First-principles data

PBEsol + SOC + Landauer transport predicts that the CsCl-type IrAl(110) / Si-terminated fluorite NiSi2(111) junction (listed from the bottom up, strained by up to 1.6%, each crystal's close-packed rows turned from the last one's by 9°) (remark: the same calculation in r2SCAN missed its lab check on sharp joins of pure metals; an idealized interface) has an area-specific resistance of 5.85 fΩ m², an average electron reflection probability R from the lower IrAl side of 60.8 %, a mean electron reflection probability, upper NiSi2 side of 79.9 % and a ballistic Landauer conductance per unit area of 0.1203 ×10¹⁵ S/m².

PBEsol + SOC + Landauer transport predicts that the Ru/Ir interphase boundary with (0001)_hcp and (111)_fcc contact planes (the lowest in energy of 3 small samples, listed from the bottom up, strained by up to 0.3%, close-packed rows parallel, with about 50% of the atoms exchanged at random between the two interfacial planes) (remark: the same calculation in r2SCAN missed its lab check on sharp joins of pure metals; the mixing is imposed, and needn't be stable) has an area-specific resistance of 0.332 fΩ m², a mean electron reflectivity seen from the lower Ru of 33.5 %, a 1 − T̄ for electrons incident from the upper Ir (T̄ = mean transmission probability) of 39.7 % and a ballistic Landauer conductance per unit area of 1.101 ×10¹⁵ S/m².

PBEsol + Landauer transport gives the L12 Al3Sc(111) / MnP-type NiSi(010) junction (listed from the bottom up, strained by up to 1.9%, each crystal's close-packed rows turned from the last one's by 14°) (remark: the same calculation in r2SCAN missed its lab check on sharp joins of pure metals; an idealized interface) an area-specific resistance of 1.70 fΩ m², an average electron reflection probability R from the lower Al3Sc side of 48.3 %, a mean electron reflection probability, upper NiSi side of 49.4 % and a ballistic Landauer conductance per unit area of 0.2878 ×10¹⁵ S/m².

PBEsol + SOC + Landauer transport gives the Σ19 (532)[-111] symmetric tilt grain boundary in fcc Au (remark: the same calculation in r2SCAN missed its lab check) an area-specific resistance of 0.305 fΩ m², an average electron reflection coefficient of 21.0 % and a ballistic Landauer conductance per unit area of 0.6874 ×10¹⁵ S/m².

LAK + Landauer transport gives the (33-61) twin boundary in WC-type WC (remark: the same calculation in r2SCAN missed its lab check on pure metals' clean boundaries) an area-specific resistance of 11.0 fΩ m², an average electron reflection coefficient of 69.1 % and a ballistic Landauer conductance per unit area of 0.06305 ×10¹⁵ S/m².

r2SCAN + Landauer transport predicts that the bcc W(110) / C11b MoSi2(110) junction (bottom-up sequence, lattice matching 10:4 (surface cells), largest strain 0.6%, in-plane rotation of close-packed rows 4° per successive crystal) (remark: this method missed its lab check on sharp joins of pure metals; an idealized interface; sensitive to the cell, as the crystal has few channels) has an area-specific resistance of 12.0 fΩ m², a mean electron reflectivity seen from the lower W of 92.7 %, a mean electron reflection probability, upper MoSi2 side of 48.5 % and a ballistic Landauer conductance per unit area of 0.05864 ×10¹⁵ S/m².

r2SCAN + Landauer transport gives the CsCl-type RuAl(110) / 4 atomic planes of hcp Ti(0001) / CsCl-type RuAl(110) junction (stacking sequence from the bottom, 6:10:6 surface-cell match, coherency strain at most 1.1%, relative azimuthal rotation of close-packed rows between neighbours 19° then 19°) (remark: this method missed its lab check on sharp joins of pure metals; an idealized interface) an area-specific resistance of 3.71 fΩ m², an average electron reflection coefficient of 83.5 % and a ballistic Landauer conductance per unit area of 0.2252 ×10¹⁵ S/m².

r2SCAN + Landauer transport gives the Σ51 (772)[1-10] symmetric tilt grain boundary in bcc W (remark: this method missed its lab check; may not be converged) an area-specific resistance of 1.69 fΩ m², an average electron reflection coefficient of 58.0 % and a ballistic Landauer conductance per unit area of 0.3431 ×10¹⁵ S/m².

PBEsol + Landauer transport gives Ni substituting for Si at the asymmetric 104° grain boundary (2 -3 5)/(-1 0 -1) in MnP-type NiSi (minimum-energy configuration among those tested, 3.16 antisite atoms/nm²) (remark: the same calculation in r2SCAN missed its lab check on pure metals' clean boundaries; a lower structure may exist; may not be converged) an area-specific resistance of 1.75 fΩ m², a mean electron reflection probability for incidence from the (2 -3 5) grain of 49.7 %, a mean electron reflection probability for incidence from the (-1 0 -1) grain of 53.5 % and a ballistic Landauer conductance per unit area of 0.2940 ×10¹⁵ S/m².

PBEsol + Landauer transport gives the [1-100] symmetric tilt grain boundary with boundary plane (11-28) in hcp Ru (remark: the same calculation in r2SCAN missed its lab check) an area-specific resistance of 0.735 fΩ m², an average electron reflection coefficient of 56.1 % and a ballistic Landauer conductance per unit area of 0.7634 ×10¹⁵ S/m².

LAK + Landauer transport gives the Al-rich antiphase boundary on (1 0 1) with displacement vector 1/2[1 -1 0] in L12 Al3Li (remark: the same calculation in r2SCAN missed its lab check on pure metals' clean boundaries) an area-specific resistance of 0.325 fΩ m², an average electron reflection coefficient of 22.7 % and a ballistic Landauer conductance per unit area of 0.6988 ×10¹⁵ S/m².

r2SCAN + Landauer transport predicts that the fcc Al Σ11[1-10](332) STGB (remark: this method missed its lab check) has an area-specific resistance of 0.366 fΩ m², an average electron reflection coefficient of 33.7 % and a ballistic Landauer conductance per unit area of 0.9215 ×10¹⁵ S/m².

PBEsol + Landauer transport gives the (107)[010] symmetric tilt grain boundary in C11b MoSi2 (remark: the same calculation in r2SCAN missed its lab check on pure metals' clean boundaries; sensitive to the cell, as the crystal has few channels) an area-specific resistance of 9.01 fΩ m², an average electron reflection coefficient of 57.7 % and a ballistic Landauer conductance per unit area of 0.06407 ×10¹⁵ S/m².

r2SCAN + Landauer transport predicts that the (102) twin boundary in C54 TiSi2 (with a the shortest axis and c the longest) (remark: this method missed its lab check on pure metals' clean boundaries) has an area-specific resistance of 1.70 fΩ m², an average electron reflection coefficient of 50.9 % and a ballistic Landauer conductance per unit area of 0.2989 ×10¹⁵ S/m².

PBEsol + Landauer transport predicts that the Σ25 (710)[001] symmetric tilt grain boundary in bcc Mo (remark: the same calculation in r2SCAN missed its lab check) has an area-specific resistance of 0.440 fΩ m², an average electron reflection coefficient of 35.9 % and a ballistic Landauer conductance per unit area of 0.8157 ×10¹⁵ S/m².

LAK + Landauer transport gives the asymmetric 43.2° grain boundary (5 -8 4)/(-10 -2 1) (Σ35) in L12 Al3Lu (remark: the same calculation in r2SCAN missed its lab check on pure metals' clean boundaries; a form of nearly equal energy has another resistance) an area-specific resistance of 1.88 fΩ m², a mean electron reflection probability for incidence from the (5 -8 4) grain of 50.7 %, a mean electron reflection probability for incidence from the (-10 -2 1) grain of 52.5 % and a ballistic Landauer conductance per unit area of 0.2739 ×10¹⁵ S/m².